Computed values

hexagonal zirconium nitride (space group P63/mmc) / r2SCAN+rVV10 / modulus of rigidity (G): 159 GPa / Young's modulus: 398 GPa [observed: ZrN (cubic rocksalt, Fm-3m): shear modulus 157 GPa; ZrN (fcc, Fm-3m): Young's modulus 510 GPa]
double perovskite La2MnTiO6 / r2SCAN+U / modulus of rigidity (G): 72 GPa / Young's modulus: 188 GPa
orthorhombic intermetallic Cu2In3Sn (space group Fmm2) / GGA-PBEsol / modulus of rigidity (G): 35 GPa / Young's modulus: 91 GPa
cubic radium gold phosphide (Ra2AuP) (space group Fm-3m) / r2SCAN+rVV10 / modulus of rigidity (G): 24 GPa / Young's modulus: 61 GPa
Rb3LiF4 (space group R-3c) / r²SCAN / modulus of rigidity (G): 15 GPa / Young's modulus: 39 GPa
cubic nickel hexacyanoplatinate (space group Fm-3m) / r²SCAN / modulus of rigidity (G): 18 GPa / Young's modulus: 50 GPa
tetragonal intermetallic HfBi (space group P4/nmm) / r²SCAN / modulus of rigidity (G): 17 GPa / Young's modulus: 45 GPa
trigonal Sb(BO3)(TeO3) (space group P3) / r2SCAN+rVV10 / modulus of rigidity (G): 48 GPa / Young's modulus: 118 GPa